First-principles data

When the band of the bend of GeH bonded to Ge and two Si (2 modes per cell) at the reacting site after the step AsH3(g) → AsH2* + H* (at the two atoms of one dimer (bare Ge and bare Ge)) on Si(001)-(2×1) slab with the remaining surface sites passivated by hydrogen (lateral cell size 2.4 nm²) is calculated with r²SCAN+rVV10 (remark: not checked against measurements; this method's intensities are noisy on Si and Ge, and weak ones by twofold or more; the product may have lower forms), the infrared intensity (per cell, field normal to the surface) is 0.3 km/mol.
When the band of the O-H stretch of weakly hydrogen-bonded OH bonded to Si (the higher in wavenumber of 2 such; one mode per cell) at the reacting site before the step Hf-O-H* + ZrCl4 → Hf-O-ZrCl3* + HCl (earlier: HfCl4 binds at O-H and loses Cl as HCl, then H2O replaces the grafted group's Cl with OH, releasing HCl (three times)) on hydroxylated α-cristobalite SiO2(101) (single silanols, 4.9 OH/nm²) (lateral cell size 1.6 nm²) is calculated with DFT-PBEsol (remark: not checked against measurements), the infrared intensity (per cell, field normal to the surface) is 12 km/mol.